First-principles data

Calculations on orthorhombic GaMgSr₃ (Cmcm, orthorhombic) with r²SCAN yield a colour CIELAB (L*) of 79, a colour CIELAB (a*) of 4, a colour CIELAB (b*) of -2 and a colour CIELAB (C*) of 5.
Calculations on tetragonal Al₄Ba₂GeZn₃ (P4̄m2, tetragonal) with r²SCAN yield a colour CIELAB (L*) of 79, a colour CIELAB (a*) of 2, a colour CIELAB (b*) of -2 and a colour CIELAB (C*) of 3.
Calculations on Ca3Pt7Si4 (C2/m) with r²SCAN yield a colour CIELAB (L*) of 75, a colour CIELAB (a*) of 3, a colour CIELAB (b*) of 0.00 and a colour CIELAB (C*) of 3.
With r²SCAN, we obtain for orthorhombic AgZn (Cmmm, orthorhombic) a colour CIELAB (L*) of 85, a colour CIELAB (a*) of 5, a colour CIELAB (b*) of 1 and a colour CIELAB (C*) of 5.
Calculations on orthorhombic AgCu₃ (Cmmm, orthorhombic) with r²SCAN yield a colour CIELAB (L*) of 86, a colour CIELAB (a*) of 1, a colour CIELAB (b*) of 10 and a colour CIELAB (C*) of 10.
With r²SCAN, we obtain for YPd2Al4 (Pnma) a colour CIELAB (L*) of 75, a colour CIELAB (a*) of 5, a colour CIELAB (b*) of 4 and a colour CIELAB (C*) of 6.
Calculations on rhombohedral BaS₂Y (R3m, rhombohedral) with r2SCAN+rVV10 yield a colour CIELAB (L*) of 34, a colour CIELAB (a*) of 28, a colour CIELAB (b*) of -7 and a colour CIELAB (C*) of 29.
With r²SCAN, we obtain for monoclinic Mg₃Sc₂Zn₃ (Pm, monoclinic) a colour CIELAB (L*) of 79, a colour CIELAB (a*) of 1, a colour CIELAB (b*) of 4 and a colour CIELAB (C*) of 4.
Calculations on tetragonal MoNb₂Ru (P4/mmm, tetragonal) with r²SCAN yield a colour CIELAB (L*) of 84, a colour CIELAB (a*) of 0.00, a colour CIELAB (b*) of 4 and a colour CIELAB (C*) of 4.
With r2SCAN+rVV10, we obtain for orthorhombic PtS₃Sn (Pnma, orthorhombic) a colour CIELAB (L*) of 71, a colour CIELAB (a*) of -2, a colour CIELAB (b*) of 0.00 and a colour CIELAB (C*) of 2.
Calculations on monoclinic BiGa₄In₂ (P2/m, monoclinic) with r²SCAN yield a colour CIELAB (L*) of 95, a colour CIELAB (a*) of 0.00, a colour CIELAB (b*) of 0.00 and a colour CIELAB (C*) of 0.00.
Calculations on tetragonal FeIrNiZn (I4̄m2, tetragonal) with r²SCAN yield a colour CIELAB (L*) of 81, a colour CIELAB (a*) of -1, a colour CIELAB (b*) of -2 and a colour CIELAB (C*) of 2.